First-principles data

| Crystal | Symmetry | System | Functional | Density of states within about 0.2 eV of the Fermi level [states/eV per atom] |
|---|---|---|---|---|
| Nb2WS5Se | Cm | sheet, 1 layer | HSE06+D3(BJ) | 0.485 |